DFT results

vacuum-separated Hf0.5Zr0.5O2 (-111) slab containing 6 cation layers and constructed from the monoclinic structure (space group P21/c), Hf and Zr in alternate planes, bare, doped with 2 Dy for Hf and 1 O vacancy per 44 Å² cell, dopants in the outermost cation layer | PBEsol on r2SCAN+rVV10 geometries (remark: the same calculation in r2SCAN+rVV10 missed its lab check) | Dy dopant segregation energy referenced to the mid-film position, negative for favorable segregation -0.984 eV per Dy
vacuum-separated HfO2 (001) slab containing 6 cation layers and constructed from the monoclinic structure (space group P21/c), 2×1 cell, bare, doped with 2 Dy for Hf and 1 O vacancy per 53 Å² cell, dopants in the outermost cation layer | one-shot HSE06 on r2SCAN+rVV10 orbitals and geometries (remark: the same calculation in r2SCAN+rVV10 missed its lab check) | Dy dopant segregation energy referenced to the mid-film position, negative for favorable segregation -0.926 eV per Dy